First-principles data

We ran r2SCAN molecular dynamics on one impact of a neutral 25 eV Ar atom on monoclinic HfO2(-111) after fluorination to a coverage of 18.3 F/nm² (incident at 30° from the normal, on a line that passes 1.72 Å from F 1.0 Å above the top and 1.09 Å from Hf 0.5 Å below the top, slab at 0 K, depths below the host's highest atom, negative above it) (remark: one trajectory, not a mean) and found that its kinetic energy (KE) of the substrate atoms at a simulation time of 34.3 fs is 1.68 eV, its kinetic energy (KE) of the substrate atoms at a simulation time of 40.3 fs is 3.25 eV, its kinetic energy (KE) of the substrate atoms at a simulation time of 63.5 fs is 8.80 eV, its kinetic energy (KE) of the substrate atoms at a simulation time of 95.8 fs is 7.91 eV, its kinetic energy (KE) of the substrate atoms at a simulation time of 149.5 fs is 8.75 eV and its kinetic energy (KE) of the substrate atoms at a simulation time of 185.5 fs is 9.86 eV.

When one impact of a neutral 5 eV F atom on Si(100)-(2×1), with one F on each dimer atom (incident along the normal, aimed at a point 0.1 Å from the highest Si atom, on a line that passes 0.59 Å from F 1.5 Å above the top and 0.10 Å from Si at the top, slab at 0 K, depths below the host's highest atom, negative above it) is calculated with r2SCAN molecular dynamics (remark: the total energy wasn't well conserved; one trajectory, not a mean), the kinetic energy (KE) of the substrate atoms at a simulation time of 80.2 fs is 4.23 eV, the kinetic energy (KE) of the substrate atoms at a simulation time of 101.6 fs is 4.42 eV, the kinetic energy (KE) of the substrate atoms at a simulation time of 169.9 fs is 2.54 eV, the kinetic energy (KE) of the substrate atoms at a simulation time of 264 fs is 4.65 eV, the kinetic energy (KE) of the substrate atoms at a simulation time of 276.6 fs is 4.07 eV and the kinetic energy (KE) of the substrate atoms at a simulation time of 349.1 fs is 3.49 eV.